Computed values

Formula & Symmetry & System & Functional & Remark & Result \\
\hline
Ni$_{4}$Y$_{2}$GeSb$_{3}$ & P$\bar{4}$m2, No. 115 & - & r2SCAN+SOC & - & density of electronic states g(E) within roughly 0.4 eV on either side of the Fermi level 0.463 states/eV per atom \\
Hg$_{2}$CdSTe$_{2}$ & Cmc2$_{1}$, No. 36 & (010) surface, 7.7 Å film & r²SCAN & - & CBM depth below vacuum 4.22 eV \\
In$_{2}$AlSe$_{3}$ & P1, No. 1 & - & vdW-DF-C09 & doubtful: it includes the strain energy of another functional's geometry & ΔE$_{f}$ -0.58 eV/atom \\
Ni3Ti-type Pd$_{3}$Zr & - & - & vdW-DF3-opt1 & - & density of electronic states g(E) within roughly 0.4 eV on either side of the Fermi level 0.206 states/eV per atom \\
Pt$_{2}$Pd$_{3}$Co$_{4}$Fe & Pmmm, No. 47 & - & EAM (force field) & - & V/N 13.0 A^3/atom \\
Al$_{2}$AuAgO$_{4}$ & P$\bar{6}$m2, No. 187 & germanium incorporated on the aluminum sublattice, 1 in 8 & GGA-PBEsol & doubtful: two programs disagree under PBEsol & ΔE$_{sub}$ 4.60 eV \\
InLaO & P4/nmm, No. 129 & - & r2SCAN+D4 & - & V/N 23.7 A^3/atom \\
MoIr4Cu3Al4 & C2 & neutral Al vacancy (next to 5 Al, 5 Cu and 2 Ir), 36-atom cell & GGA-PBEsol & - & density of electronic states g(E) within roughly 0.4 eV on either side of the Fermi level 0.537 states/eV per atom \\
PdFe$_{2}$Ti$_{3}$ & P4/mmm, No. 123 & - & GGA-PBEsol & - & density of electronic states g(E) within roughly 0.2 eV on either side of the Fermi level 0.663 states/eV per atom; polycrystalline shear modulus in the Voigt-Reuss-Hill approximation 74.29 GPa; isotropic Young's modulus in the Voigt–Reuss–Hill (VRH) scheme 197.5 GPa; C$_{11}$ 353.8 GPa; C$_{12}$ 82.31 GPa; C$_{13}$ 142.1 GPa \\
ordered LaPdSi$_{1.5}$Ge$_{0.5}$ & Amm2, No. 38 & - & r²SCAN & - & ΔE$_{f}$ -0.91 eV/atom \\
La4Pt3Cu & Pmm2 & Pd substituting for Pt (site 3 of 3), 1 in 12 & GGA-PBEsol & - & ΔE$_{sub}$ 0.70 eV \\
GaIr$_{2}$YCa & Imm2, No. 44 & - & HSEsol & - & density of electronic states g(E) within roughly 0.2 eV on either side of the Fermi level 0.437 states/eV per atom \\